{"formula": "tetragonal Sr2RhPt3Si4", "sg": "P-4m2, #115", "xc": "DFT-HSE06", "ΔHf [eV atom⁻¹]": -1.0}
{"formula": "orthorhombic Cs2PdBi2", "sg": "Cmcm, #63", "xc": "DFT-HSE06", "theoretical bandgap [eV]": 1.0}